DFT results

Compound	System	Functional	Remark	Core-level Ru 3d5/2 binding energy (from the Fermi level, calibrated to one measured line) [eV]	Core-level Ru 3d5/2 binding-energy shift (relative to the substrate's own line) [eV]
bare Ru(0001)	surface Ru atom (bonded to 9 Ru, and to Si of the adsorbate; level with the adsorbate-free surface's top heavy atom) beside reacted SiMeCl3 (split into CH3Cl2Si (on Ru) and Cl (on Ru)), coverage 0.99 per nm²	PBEsol ΔSCF on r2SCAN+rVV10 geometries	its lab check passed, but had no case like this; other products may be lower	279.58	-0.41